dehydrated a-SiO2 (strained, exposed Si sites, 1.4 free OH nm⁻²), C atom (bonded to 3 H and Si; C-Si 1.85 Å) of intact adsorbed SiMe2(NMe2)2, adsorption density 0.69 nm⁻² by PBEsol ΔSCF on r2SCAN+rVV10 geometries (remark: its lab check passed, but had no case like this; one small patch, and a learned potential made the glass; the surface is metastable, as it has a lower form) -> core-level C 1s binding energy (from the vacuum level of the adsorbate-free surface, calibrated to one measured line) 290.75 eV
reduced-density amorphous InGaZnO4 (ρ = 4.75 g cm⁻³), O atom (bonded to 2 In and 2 Zn; 3.23 Å from the defect) at an O vacancy (charge 0; the missing O was bonded to 3 In and 1 Ga; nearest metals In at 2.0 Å, Ga at 2.0 Å, In at 2.2 Å, In at 2.5 Å and Zn at 3.5 Å) by DFT-r2SCAN (remark: not checked against measurements; a learned potential made the glass; with the core hole its sign may differ) -> initial-state O 1s binding-energy shift (relative to its element's mean in the defect-free film) 0.09 eV, initial-state O 1s binding-energy shift (relative to the same atom without the defect) -0.09 eV